First-principles data

Task: estimate the r²SCAN result for CrPt12Cu3 in P4/mmm.
Answer: Cr 3d electron count per atom (filled states) 4.9, Cr 3d-band center vs. EF (occupied states) -2.28 eV, Pt 5d electron count per atom (filled states) 9.0, Pt 5d-band center vs. EF (occupied states) -3.51 eV, Cu 3d electron count per atom (filled states) 9.7 and Cu 3d-band center vs. EF (occupied states) -2.33 eV

Task: estimate the r²SCAN result for Ba6SnGe2 in Immm.
Answer: Ba 5p electron count per atom (filled states) 6.0, centroid of the occupied Ba 5p PDOS (E_VBM = 0) -14.12 eV, Sn 5s electron count per atom (filled states) 1.8, centroid of the occupied Sn 5s PDOS (E_VBM = 0) -6.15 eV, Sn 5p electron count per atom (filled states) 4.3 and centroid of the occupied Sn 5p PDOS (E_VBM = 0) -0.77 eV

Task: estimate the r²SCAN result for RhIrGe4 in C2/c.
Answer: Ge 4p electron count per atom (filled states) 2.5 and Ge 4p-band center vs. EF (occupied states) -4.00 eV

Q: What does r²SCAN give for MnV4S8 in C2/m?
A: The Mn 3d electron count per atom (filled states) is 5.3, the centroid of the occupied Mn 3d PDOS (E_VBM = 0) is -3.09 eV, the V 3d electron count per atom (filled states) is 3.7, the centroid of the occupied V 3d PDOS (E_VBM = 0) is -2.47 eV, the S 3p electron count per atom (filled states) is 4.6 and the centroid of the occupied S 3p PDOS (E_VBM = 0) is -3.43 eV.

Task: estimate the r2SCAN+rVV10 result for ZnInF3 in Cmcm.
Answer: Zn 3d electron count per atom (filled states) 10, centroid of the occupied Zn 3d PDOS (E_VBM = 0) -6.09 eV, In 5s electron count per atom (filled states) 1.4, centroid of the occupied In 5s PDOS (E_VBM = 0) -3.55 eV, In 5p electron count per atom (filled states) 0.8 and centroid of the occupied In 5p PDOS (E_VBM = 0) -4.13 eV

Q: What does r2SCAN+rVV10 give for C16H12N2S4 in P-1?
A: The S 3p electron count per atom (filled states) is 4.0 and the centroid of the occupied S 3p PDOS (E_VBM = 0) is -3.21 eV.

Q: What does r²SCAN give for Y3Ir8Cu in R3m?
A: The Y 4d electron count per atom (filled states) is 2.1, the Y 4d-band center vs. EF (occupied states) is -2.98 eV, the Ir 5d electron count per atom (filled states) is 8.0, the Ir 5d-band center vs. EF (occupied states) is -3.01 eV, the Cu 3d electron count per atom (filled states) is 9.8 and the Cu 3d-band center vs. EF (occupied states) is -2.27 eV.

Q: What does r²SCAN give for La4Pt5Au2 in P2/m?
A: The La 5d electron count per atom (filled states) is 2.1, the La 5d-band center vs. EF (occupied states) is -3.17 eV, the La 4f electron count per atom (filled states) is 0.2, the La 4f-band center vs. EF (occupied states) is -2.69 eV, the Pt 5d electron count per atom (filled states) is 9.0 and the Pt 5d-band center vs. EF (occupied states) is -3.23 eV.